First-principles data

* AlInAs2 on AlIn3As4 at +0.25% strain, cation first: our DFT code (LDA) (remark: positive if it keeps its carrier in the second material) VBO -0.0368 eV, offset between the conduction band minima 0.321 eV
* orthorhombic Ac2Sn2O7 (actinium tin oxide) (Imma): r2SCAN ρ 8.23 g/cm3, energy above the convex hull of competing phases 35 meV/atom, cohesive energy (E_coh) 5.77 eV atom⁻¹
* NV⁻ center in 3C-SiC with Sn at a back site under (−2, +2, +2)% strain: VASP (PBE) zero-field splitting parameter D 1523 MHz, transverse zero-field splitting E 78.1 MHz
* Sr4CdRe2O12 (R-3): r2SCAN ρ 6.73 g/cm3, cohesive energy (E_coh) 5.47 eV atom⁻¹